| Crystal | System | Functional | Mo–C distance (bond broken in the reaction) [angstrom] | MBO of the Mo–C bond that breaks in the reaction | Si–N distance (bond broken in the reaction) [angstrom] | MBO of the Si–N bond that breaks in the reaction | r(Mo–N) for the bond made in the reaction [angstrom] | Mo–N Mayer BO (bond made in the reaction) |
|---|---|---|---|---|---|---|---|---|
| product complex of the gas-phase reaction MoH2Cp2 + Si(NH2)4 → MoH2(NH2)Cp + Si(NH2)3(cyclo[CHCHCHCHCH]) | singlet; second reactant: a molecular model of an amino group; surface modeled: silicon nitride | ωB97X-D3(BJ) | 3.95 | 0.00 | 3.70 | 0.00 | 1.97 | 1.06 |